DFT results

[r2SCAN+rVV10] ferroelectric orthorhombic (Pca2_1) ZrO2(111) sandwiched between short-circuited Si-terminated NiSi2(111) electrodes, 6 cation planes thick, fluorite-type NiSi2 strained to fit the film, abrupt single-domain model, polarization counted from cubic fluorite, at the interface that the polarization points away from (remark: not checked against measurements; the electrode is strained by up to 5.6%; the film reconstructed here): interplanar distance from the film's interfacial cation layer to the nearest electrode plane = 2.61 angstrom, interface-plane rumpling on the electrode side = 0.25 angstrom, total Bader charge in the interface-side half of the electrode slab = 3.04 e/nm², mean QTAIM charge of the outermost O atoms in the film = -1.40 e, signed distance from the film's outermost cation plane to its outermost oxygen atom (outward positive) = 1.20 angstrom
[r2SCAN+rVV10] a shorted capacitor of wurtzite AlN (0001) between Mo(111) electrodes, 8 cation planes thick, bcc Mo strained to fit the film, abrupt single-domain model, at the interface that the polarization points toward (remark: not checked against measurements; an electrode reconstructed; the film reconstructed here): interplanar distance from the film's interfacial cation layer to the nearest electrode plane = 1.97 angstrom, interface-plane rumpling on the electrode side = 0.26 angstrom, total Bader charge in the interface-side half of the electrode slab = -2.92 e/nm², mean QTAIM charge of the outermost N atoms in the film = -2.38 e, signed distance from the film's outermost cation plane to its outermost nitrogen atom (outward positive) = -0.53 angstrom